Compound  Case  Functional  Remark  Mean bond length ⟨r⟩ of the stretching bonds [Å]
α-cristobalite SiO2(101) with 4.9 single silanols per nm²  band of the Si-O stretch of OH bonded to Si (mixed with the motion of the slab's own bonds; the lower in wavenumber of 2 such; one mode per cell) at the reacting site after the step O-H* + SiH3(NiPr2) → O-SiH3* + HNiPr2, 1.6 nm² cell  PBEsol  another conformer than in r2SCAN+rVV10; the product may have lower forms  1.638